First-principles data

1. interface of Sr0.5Ca0.5TiO3 with CaTiO3 (substrate: AgNbO3(001)): a dielectric-dependent hybrid + SOC (remark: this method failed a lab check: barrier for electrons) conduction band step from the first layer to the second layer 0.0216 eV
2. interface of LaGaO3 with CaHfO3 (substrate: SrTiO3(001)): a dielectric-dependent hybrid + SOC (remark: this method failed a lab check: barrier for electrons) conduction band step from the first layer to the second layer 0.680 eV
3. interface of Cd0.25Mg0.75S0.9375Se0.0625 with Hg0.1875Zn0.5625Cd0.25S (substrate: GaAs(001)): HSE06 + SOC conduction band step from the first layer to the second layer -0.763 eV, valence band step from the second layer to the first layer -0.654 eV, calculated energy gap of the first layer 3.59 eV, calculated energy gap of the second layer 2.17 eV
4. interface of InAs0.6875P0.3125 with GaAs0.0625P0.1875Sb0.75 (substrate: InP(001)): HSE06 + SOC conduction band step from the first layer to the second layer 0.700 eV, valence band step from the second layer to the first layer -0.567 eV, calculated energy gap of the first layer 0.631 eV, calculated energy gap of the second layer 0.764 eV
5. interface of MgSe0.3125Te0.6875 with CdS0.3125Se0.125Te0.5625 (substrate: MgSe0.3125Te0.6875(001)): HSE06 + SOC conduction band step from the first layer to the second layer -1.13 eV, valence band step from the second layer to the first layer -0.448 eV, calculated energy gap of the first layer 2.81 eV, calculated energy gap of the second layer 1.23 eV
6. interface of Zn0.1875Cd0.8125Se with Hg0.1875Zn0.125Cd0.25Mg0.4375S0.75Se0.25 (substrate: InP(001)): HSE06 + SOC conduction band step from the first layer to the second layer 0.288 eV, valence band step from the second layer to the first layer 0.501 eV, calculated energy gap of the first layer 1.46 eV, calculated energy gap of the second layer 2.25 eV
7. interface of InAs with In0.5Al0.5As0.5Sb0.5 (substrate: In0.625Al0.375As(001)): HSE06 + SOC conduction band step from the first layer to the second layer 0.937 eV, valence band step from the second layer to the first layer -0.185 eV, calculated energy gap of the first layer 0.319 eV, calculated energy gap of the second layer 1.07 eV
8. Ge0.875Sn0.125/Si0.09375Ge0.90625 on Ge0.96875Sn0.03125(001): HSE06 + SOC conduction band step from the first layer to the second layer 0.163 eV, valence band step from the second layer to the first layer 0.255 eV, calculated energy gap of the second layer 0.723 eV